Calculated properties

Task: estimate the r2SCAN molecular dynamics result for the recoil ejection of AlF from the surface of F/Al(110) at a coverage of 6.7 atoms/nm² (kick along the outward normal to the group AlF as a whole, which has 4 Al-F bonds to the surface and whose Al lies 1.64 Å below the highest atom, 0.90 nm² cell at 0 K, one trajectory after a recoil of 8.25 eV).
Answer: greatest force pulling the AlF back 6.72 eV/Å, rise of the AlF at the greatest force 0.84 Å, angle of its flight from the normal (as the AlF comes clear) 2 degrees, kinetic energy of its lateral motion (as the AlF comes clear) 0.00 eV, kinetic energy of its rotation and vibration (as the AlF comes clear) 0.16 eV and kinetic energy of the slab (as the AlF comes clear) 1.88 eV